Computed values

Ga3B3As5N (No. 157)
functional: PBEsol
remark: doubtful
average electronic part of the relative permittivity: 11.22
zero-frequency electronic refractive index (directional average): 3.350